First-principles data

At the DD-PBE0 on HSE06 geometries level, the Ga-N pair (Ga_Ge–N_Ge) in α-germanium (at the measured lattice, charge -1, spin 1/2, about C3v symmetry, nucleus: Ge with 4 Ge at 2.45 to 2.47 Å, 6.36 Å from the atom with the most spin, mean of 6 alike) (remark: the cell is far too small for this state; sensitive to the k-mesh; the isotropic part lacks core polarization) shows an isotropic ⁷³Ge hyperfine constant of -16.4 MHz and an anisotropic ⁷³Ge hyperfine coupling constant b (A∥ = a + 2b) of -0.37 MHz.